First-principles data

SCAN+rVV10 predicts that the (10-11) surface of Ir4Ni (R-3m) (9.3 Å film) has a density of states within about 0.2 eV of the Fermi level of 1.295 states/eV per atom.
DFT (LDA) gives the Si_{N} defect in InBN2 (No. 122) (1/16 substitution) a computed widest gap near the Fermi level of 0.407 eV and a computed gap between filled and empty levels of 0.000 eV.
N12 predicts that Sr3Cr2O8 (C2) has a largest spin moment on one atom of 0.864 μB.
DFT-PBEsol gives Zn2SnGeW2O12 (No. 147) a static dielectric constant of 28.9.
HISS gives RbSb(100) surface (No. 19) (thickness t = 10.8 Å) a computed band gap of 0.22 eV. In experiments on bulk RbSb (P212121), the band gap is 0.88 eV.
PET-OMAD-S (machine-learned potential) predicts that the (110) surface of Y3Au2Zn (P4/mmm) (7.5 Å film) has a surface energy of 1.01 J/m2.
DFT (r2SCAN) predicts that the (11-20) surface of RuCo2Ag (P3m1) (6.6 Å film) has a work function of 4.36 eV.
r2SCAN+rVV10 predicts that Ti3In3Al2(10-10) surface (No. 189) (thickness t = 19.2 Å) has a computed band gap of 0.00 eV.
hybrid DFT (HSE06) predicts that WMo9Ge4Si2 (No. 1) has a density of states within about 0.4 eV of the Fermi level of 0.475 states/eV per atom.
DFT (r2SCAN) gives LaCo2AsN (No. 63) a density of states within about 0.4 eV of the Fermi level of 0.645 states/eV per atom, a spin polarisation near the Fermi level of -28.76 % and a largest spin moment on one atom of 1.429 μB.
DFT (r2SCAN) predicts that the (110) surface of Ba3Pd2Ge4 (C2/m) (7.9 Å film) has a work function of 3.04 eV.
DFT-PBEsol predicts that Mo substituting for Mn in Ta2MnSe4 (P-1) (1 in 4) has a density of states within about 0.4 eV of the Fermi level of 0.445 states/eV per atom, a spin polarisation near the Fermi level of 0.13 %, a net spin moment of the cell of 3.54 μB and a largest spin moment on one atom of 3.841 μB.
DFT (LDA) gives Ag substituting for Au in Pt3Au (Cmmm) (1 in 8) (remark: doubtful: it includes the strain energy of another functional's geometry) a substitution energy of -0.24 eV.
PET-MAD-S 1.6 (machine-learned potential) gives BaAuBiSe3(100) surface (No. 11) (thickness t = 8.4 Å) a surface energy of 0.39 J/m2.
DFT-PBEsol gives VTiSi4(110) surface (No. 22) (thickness t = 8.1 Å) a mean distance to the nearest neighbour of 2.459 Å, a distance between the film's outermost nuclei of 7.056 Å and a shortest distance between two atoms of 2.406 Å.
DFT (r2SCAN) gives Na3B20 (No. 10) a lattice constant a of 5.675 Å, a lattice constant b of 4.129 Å and a lattice constant c of 9.735 Å.
DFT (LDA) gives rock-salt NpS(110) surface (thickness t = 9.6 Å) a net magnetic moment of 1.99 μB/atom.
optB88-vdW gives CsRbK2Na4Se4 (No. 107) a volume of 30.4 Å³/atom.
PET-MAD-S 1.6 (machine-learned potential) gives PdAu2Zn6(100) surface (No. 12) (thickness t = 12.5 Å) a surface energy of 1.16 J/m2.
DFT-PBEsol predicts that the Nb_{Rh} defect in PdRhSe3 (No. 148) (1/6 substitution) has a substitution energy of -0.47 eV.
optB86b-vdW gives MoSiGe (P3212) a longitudinal speed of sound in a polycrystal of 6.851 km/s, a transverse speed of sound in a polycrystal of 4.084 km/s and an elastic Debye temperature of 553.0 K.
optB88-vdW gives I substituting for Te in GaSiTe4 (I-4) (1 in 20) a density of states within about 0.4 eV of the Fermi level of 0.608 states/eV per atom.
DFT-PBEsol gives the (110) surface of TiV5Mn4 (P4/mmm) (8.1 Å film) a surface energy of 3.07 J/m2.
r2SCAN+rVV10 predicts that the V_{Li}^{0} defect (8-fold site) in Li4RuH6 (No. 167) (periodic cell with 44 atoms) has a computed widest gap near the Fermi level of 2.018 eV and a computed gap between filled and empty levels of 0.340 eV.
hybrid DFT (HSE06) predicts that the Mg_{Sn}^{0} defect (5-fold site) in Sr2Mg4Sn3Bi (No. 115) (periodic cell with 30 atoms) has a density of states within about 0.4 eV of the Fermi level of 0.246 states/eV per atom.
DFT (r2SCAN) gives the V_{Sb}^{0} defect (site 1 of 3) in Sr2PtNi3Sb4 (No. 115) (periodic cell with 30 atoms) a mean outward shift of the defect site's first shell of neighbours of 0.152 Å and a largest shift of a host atom of 0.169 Å.
DFT (r2SCAN) gives Ti3Co2Li3 (P-62m) a computed band gap of 0.00 eV.
HLE16 predicts that the (010) surface of RbAgH2Br4 (I222) (12.1 Å film) has an ionization energy of 7.84 eV.
hybrid DFT (HSE06) gives a (001) slab of YAl (≈11-Å-thick layer) a work function of 3.45 eV.
DFT-PBEsol gives a (001) slab of Ti5MoMn6 (slab thickness ca. 12 Å, Miller indices {110} in the underlying cubic lattice, Nb substitution at the outermost Ti positions) a net magnetic moment of 0.26 μB/atom.
DFT-PBEsol gives Sc5PdNi4(110) surface (No. 123) (thickness t = 8.9 Å) a density of states within about 0.2 eV of the Fermi level of 0.692 states/eV per atom.
DFT-PBEsol gives the Cu_{Cd} defect (site 1 of 3) in Cd3HgZnS5 (No. 1) (1/9 substitution) a substitution energy of 1.32 eV.